Calculated properties

an O vacancy with added 2 H near the interface of amorphous Al2O3 on ZnO(11-20), 0.5 Å into the ZnO from interface 1 by r2SCAN (remark: one site in one model; not checked against measurements) → binding energy (positive if bound) relative to 2 separate atoms of interstitial H 5.5 Å into the ZnO (Fermi level at mid-gap of ZnO) 1.97 eV, binding energy (positive if bound) relative to 2 separate atoms of interstitial H 5.5 Å into the ZnO (Fermi level at the CBM of ZnO) 3.04 eV